Formula  Symmetry  Case  Theory  Remark  Result
Pt9Si2As6  Fm-3m  -  r²SCAN+rVV10  -  net moment 0.00 μB/atom
LiAlTe2  R3  -  r²SCAN+rVV10  -  volume 35.2 Å³/atom
InLiMg$_{2}$Te$_{4}$  Pmn2$_{1}$  -  r²SCAN+rVV10  -  net moment 0.00 μB/atom
SrZn$_{11}$  I4$_{1}$/amd  -  r²SCAN+rVV10  -  elongation of the equilibrium shape 1.03; flatness of the equilibrium shape 1; share of the equilibrium shape on its main form of face 24 %; mean surface energy of the equilibrium shape 1.30 J/m²; formation energy of a 5 nm particle -0.052 eV per atom; sphericity of the equilibrium shape 0.98
TmCuZn2O4  P-3m1  -  r2SCAN  -  volume 13.1 Å³/atom
BeCN2  Pna21  -  r2SCAN  -  density 3.32 g/cm³; energy above competing phases 127 meV/atom; cohesive energy 5.72 eV/atom
Zn3TaN4  Pmn21  -  r2SCAN  -  calculated band gap 0.00 eV
HfMoO$_{5}$  Pnma  -  r2SCAN  -  shear modulus 28 GPa; Young's modulus 66 GPa
Ge$_{4}$K$_{7}$NaO$_{17}$Zn$_{4}$  P2$_{1}$  -  r2SCAN  -  density 3.77 g/cm³; cohesive energy 4.12 eV/atom
Sr4Nd4Ga3AlO16  C2  -  r2SCAN  4f moments left out  net moment 0.00 μB/atom
InSi2N3  Cmc21  -  r2SCAN  -  energy of formation -0.67 eV/atom
Li$_{5}$O$_{30}$V$_{12}$(001) surface  C2/m  slab: large  r2SCAN  -  adsorption energy of CO by r2SCAN -0.11 eV
Br$_{2}$I$_{3}$NaSn$_{2}$  Cmcm  -  r2SCAN  -  bulk modulus 12 GPa
Cu$_{2}$Mg$_{5}$NiO$_{8}$  P4/mmm  -  r²SCAN+U  -  volume 9.3 Å³/atom
Al$_{6}$Ga$_{11}$Ni$_{18}$Zn  P$\bar{6}$2m  -  r2SCAN  -  density 6.85 g/cm³; energy above competing phases 75 meV/atom; cohesive energy 4.25 eV/atom; states at Fermi level 0.36 per eV per atom
HfPdS$_{2}$  P3m1  -  HSE06  -  calculated band gap 1.41 eV
Zr3O5(TeO3)  P-1  -  r2SCAN  -  energy of formation -3.02 eV/atom
Zn2PdO4  P4122  -  r2SCAN  -  calculated band gap 1.60 eV
AlIr$_{3}$Y$_{3}$  Cmcm  -  r2SCAN  -  net moment 0.00 μB/atom
ordered Mg$_{0.5}$Zn$_{0.5}$Al$_{2}$O$_{4}$  R$\bar{3}$m  -  r2SCAN  -  net moment 0.00 μB/atom
Mg$_{3}$Sc$_{4}$Si$_{2}$  P2/m  -  r2SCAN  -  bulk modulus 60 GPa
Be$_{3}$CdSe$_{4}$(102) surface  I$\bar{4}$2m  -  r²SCAN+rVV10  -  ionization energy 6.17 eV
CrO$_{24}$Sr$_{7}$Ta$_{4}$V$_{4}$  Cmm2  -  r²SCAN+U  -  energy of formation -3.13 eV/atom
AsN$_{2}$Rb  Cmce  -  HSE06  -  calculated band gap 3.30 eV
CaSnO3  Pnma  -  r2SCAN  -  electronic permittivity by r2SCAN 3.92
Pb2Ti2N(0001) surface  P-3m1, no. 164  -  r2SCAN  -  work function 4.54 eV
Hf$_{2}$N  R$\bar{3}$m  -  r2SCAN  -  energy of formation -1.26 eV/atom
Co$_{2}$Mg$_{5}$N$_{14}$Ti$_{7}$  C2/m  -  r2SCAN  -  bulk modulus 216 GPa
B$_{4}$O$_{7}$Sr  P2$_{1}$2$_{1}$2  -  HSE06  -  calculated least direct gap 9.67 eV
Nb5Ge4  Pnma  -  r2SCAN  -  volume 16.8 Å³/atom
CaHf$_{15}$O$_{31}$  P1  -  HSE06  -  calculated band gap with spin-orbit coupling 5.06 eV
B$_{4}$CoMo  Pmma  -  r2SCAN  -  energy of formation -0.17 eV/atom